| crystal | case | theory | remark | result |
|---|---|---|---|---|
| Cr segregated to the coincidence interface between Ru(0001) and Si-terminated 3C-SiC(111) | one solute atom per 0.76 nm², matched at 4:3 surface cells, rotated by 30°, SiC strained by 1.4% and 1.4% | RPBE | not checked against measurements; an idealized interface, with no sites tried inside the SiC | solute binding energy at the most stable site relative to a substitutional site in bulk Ru, negative if bound -0.14 eV |
| Sn at the (11-23)[1-100] symmetric tilt grain boundary in hcp Ru | substituting for Ru 2.0 Å from the boundary plane, one solute atom per 0.83 nm² | r²SCAN | this method missed its lab check | ΔE_seg (bulk Ru substitutional reference, negative = exothermic segregation) -0.26 eV |